Computed values

cesium terbium sulfide (CsTbS2) (R-3m) was studied in r2SCAN, where its formation energy per atom equals -2.15 eV per atom.
LaSiPS2 (Cc) was studied in r2SCAN, where its formation energy per atom equals -1.37 eV per atom.
Within r²SCAN+U, Cr2ClF5 (Pmn21) is found to have a formation energy per atom of -2.69 eV per atom.
K3CoO2 (P42/mnm) was studied in r2SCAN, where its formation energy per atom equals -1.20 eV per atom.